Relaxed structures from a DFT study of the gas-phase ligand exchange TaH2(CH3O)3 + AlH3 → TaH3(CH3O)2 + AlH2(CH3O)

They can include metastable forms and fragments. Learned potentials proposed many of the starting structures.

A free molecule (3 C, 11 H, 3 O and 1 Ta atoms, singlet), relaxed in ωB97X-D3(BJ):
18
pbc="F F F"
Ta -0.06 -0.477 0.001
C 0.596 -2.262 -2.576
H 1.63 -2.362 -2.947
H 0.152 -3.269 -2.497
H 0.012 -1.67 -3.301
O 0.6 -1.636 -1.325
C -2.286 1.514 1.146
H -3.097 0.97 1.659
H -2.022 2.398 1.749
H -2.65 1.85 0.16
O -1.168 0.684 0.996
C 1.995 1.205 1.523
H 2.686 0.798 2.279
H 2.522 1.984 0.949
H 1.129 1.657 2.035
O 1.588 0.165 0.657
H -0.759 -1.865 0.876
H -0.871 0.315 -1.385

A free molecule (2 C, 9 H, 2 O and 1 Ta atoms, singlet), relaxed in ωB97X-D3(BJ):
14
pbc="F F F"
Ta -0.664 -0.489 -0.087
C -1.093 2.387 1.389
H -1.811 3.004 0.826
H -1.471 2.241 2.413
H -0.125 2.912 1.435
O -0.943 1.142 0.758
C 2.18 -1.585 -1.246
H 2.108 -1.757 -2.332
H 2.455 -2.529 -0.751
H 2.963 -0.835 -1.052
O 0.943 -1.137 -0.756
H -2.07 -1.527 -0.271
H -0.918 -1.599 1.266
H -1.555 -0.229 -1.591

The products' complex (1 Al, 3 C, 14 H, 3 O and 1 Ta atoms, singlet), relaxed in ωB97X-D3(BJ):
22
pbc="F F F"
Ta -0.22 -0.675 -0.69
C -2.965 -0.411 0.927
H -2.949 -0.603 2.011
H -3.749 0.326 0.694
H -3.162 -1.346 0.389
O -1.697 0.11 0.518
C 2.7 -2.039 -0.549
H 2.557 -3.05 -0.139
H 3.274 -1.434 0.172
H 3.264 -2.109 -1.492
O 1.453 -1.442 -0.795
C 1.509 1.973 -0.237
H 1.069 2.642 -0.992
H 2.298 1.371 -0.713
H 1.96 2.574 0.569
O 0.515 1.11 0.304
H -1.111 -2.173 -0.329
H -1.052 -1.368 -2.069
Al -0.965 1.666 1.198
H -0.29 0.38 -2.097
H -0.848 1.526 2.778
H -1.591 2.971 0.542

The reactants' complex (1 Al, 3 C, 14 H, 3 O and 1 Ta atoms, singlet), relaxed in ωB97X-D3(BJ):
22
pbc="F F F"
Ta 0.112 0.098 -0.293
C 3.211 -0.31 -1.065
H 3.885 0.089 -0.289
H 3.253 -1.41 -1.049
H 3.55 0.047 -2.051
O 1.899 0.13 -0.83
C -1.962 1.415 -2.371
H -1.585 1.758 -3.348
H -2.535 2.231 -1.902
H -2.626 0.55 -2.527
O -0.883 1.057 -1.548
C -0.326 1.07 2.678
H -1.4 0.853 2.792
H 0.242 0.289 3.209
H -0.107 2.048 3.137
O 0.033 1.108 1.318
H -0.199 -1.471 -1.095
H 0.553 -1.357 0.933
Al -0.975 -2.088 1.058
H -1.565 -0.649 0.374
H -1.217 -3.436 0.267
H -1.36 -2.023 2.604
